Calculated properties

Q: What does r2SCAN on r2SCAN+rVV10 geometries give for a C atom (in a molecule with no bond to the surface; bonded to 3 H and O) of intact adsorbed MeOH on trimethylsilylated α-cristobalite SiO2(101) (2.4 OSiMe3/nm², 2.4 OH/nm²) (areal coverage of 0.61 per square nanometer) (remark: one of several forms of this termination)?
A: The Bader atomic charge q(C) in the electronic ground state is 0.49 e, the atoms-in-molecules (AIM) charge on C with the core vacancy present and its charge counted is -0.57 e and the ΔN_Bader of the adsorbate (core-hole state minus ground state, overestimates charge transfer) is 0.10.